PBE gives YLuAl2O6 (space group R32) (remark: doubtful: the cell and its end members may not have kept one structure) a ΔH_mix relative to YAlO3 (R-3c) and LuAlO3 (R-3c) of 2.035 meV per atom.